First-principles data

1. ordered W₀.₆₂₅Mo₀.₃₇₅ (R32), point defect V(Mo)×, 32-atom cell, W-rich: r²SCAN+SOC (remark: doubtful: it includes the strain energy of another functional's geometry) formation energy E_f 4.0 eV
2. CsScMnBr₆ (112̄0) surface (P312), 6.8 Å film: HSE net magnetic moment μ 0.6 μB/atom
3. Ru₂Ir₂Co (Immm): r²SCAN computed Eg 0.0 eV
4. Ti3MoIr (Cmcm), (001) surface, 8.8 Å film: r²SCAN work function φ 4.5 eV
5. AgAuAl2O4 (P-6m2): SevenNet-l3i5 (machine-learned potential) modulus of rigidity (Hill average) 56.45 GPa, VRH Young's modulus 151.6 GPa, stiffness matrix element C11 271.5 GPa, stiffness matrix element C12 97.57 GPa, stiffness matrix element C13 80.41 GPa, stiffness matrix element C33 398.6 GPa
6. Sc₃GaO (101̄0) surface (P6₃/mmc), 15.8 Å film: GGA-PBEsol work function φ 4.0 eV
7. Y₆Al₂C, (111) thin film, about 11 Å thick (on the ordered crystal's own axes), with Sn for the outermost Al: optPBE-vdW computed Eg 0.0 eV
8. In₈Al (100) surface (I4/mmm), 10.1 Å film: HSE (remark: doubtful) D(E) averaged from about 0.2 eV below to about 0.2 eV above EF 0.404 states/eV per atom
9. Sr₂ZrO₄ (010) surface (Pbam), 10.2 Å film: GGA-PBEsol surface energy γ 1.2 J/m2
10. TiNi₃Zn₂ (101̄0) surface (P3̄m1), 3.5 Å film: HISS work function φ 3.5 eV
11. La₂WN₄ (Fddd): GGA-PBEsol transverse wave speed cT in a polycrystalline solid 2.204 km s⁻¹, elastic Debye temperature θD 289.8 K
12. Ca6PdBi2, (10-10) film, about 7 Å thick (on the ordered crystal's own axes), with Mg for the outermost Ca: TM D(E) averaged from about 0.2 eV below to about 0.2 eV above EF 0.561 states/eV per atom